| Compound | Symmetry | System | Method | Remark | Formation enthalpy [eV/atom] | expt. |
|---|---|---|---|---|---|---|
| Ba₂MnB₂O₆ | #12 | spins ferromagnetic | SCAN | doubtful: it includes the strain energy of another functional's geometry | -2.87 | - |
| Pd₃Se₄ | #12 | - | optB88-vdW | doubtful: it includes the strain energy of another functional's geometry | -0.23 | - |
| HfIrGa₅ | #123 | - | DFT-r2SCAN | - | -0.44 | - |
| Pd₄CdAg₂ | #71 | - | DFT-PBEsol | - | -0.15 | - |
| PbGeP2 | I-42d | - | PET-MAD-S 1.6 (machine-learned potential) | - | 0.08 | - |
| Li₆AsBi | #187 | - | PET-OMat-S+D3(BJ) (machine-learned potential) | - | -0.63 | - |
| Si₅C₂Sn₃ | #8 | - | SevenNet-0 (machine-learned potential) | - | 0.31 | - |
| BaTa₄S₆ | #123 | - | SevenNet-0 (machine-learned potential) | - | -1.13 | - |
| Sr₂Rh₄NiSn₃ | #115 | - | MACE-MPA-0 (machine-learned potential) | - | -0.50 | - |
| YW₄Cu₃O₁₂ | #204 | - | r²SCAN+rVV10 | - | -1.86 | - |
| Rb₂CuNiCl₆ | #164 | - | mBEEF | doubtful: it includes the strain energy of another functional's geometry | -1.43 | - |
| NaSnBr₃ | #1 | - | rev-vdW-DF2 | - | -1.30 | - |
| Gd₃Pt₂AuIn₃ | #189 | - | DFT-r2SCAN | - | -0.99 | - |
| Mg₂AsSb₃ | #36 | - | SevenNet-l3i5 (machine-learned potential) | - | -0.03 | - |
| Ta₄ReWTiMn | #25 | - | DFT-r2SCAN | - | -0.15 | - |
| FeMn | #166 | - | DFT (LDA) | not the ground state; doubtful: it includes the strain energy of another functional's geometry | -0.06 | - |
| BaCaTiSe₄ | #11 | - | DFT (LDA) | doubtful: it includes the strain energy of another functional's geometry | -1.60 | - |
| Ti3MoAlCo | Amm2 | - | PET-OMat-S (machine-learned potential) | - | -0.30 | - |
| Ir₇Ga | #225 | - | DFT-r2SCAN | - | -0.09 | - |
| Ti₆RuTeSe | #190 | - | r²SCAN+SOC | - | -0.58 | - |
| TiRu₂Ni | #119 | - | RPA@PBEsol | doubtful: it includes the strain energy of another functional's geometry | -0.22 | - |
| Ca₂Al₂O₅ | #71 | - | r²SCAN+rVV10 | doubtful: it includes the strain energy of another functional's geometry | -2.99 | Ca2Al2O5 (phase not stated): formation enthalpy = -707 kcal/mol (298 K) |
| In3B2As5 | Imm2 | - | PET-OMAD-S (machine-learned potential) | - | 0.07 | - |
| Ti₃CoBi | #11 | - | DFT-HSE06 | - | -0.14 | - |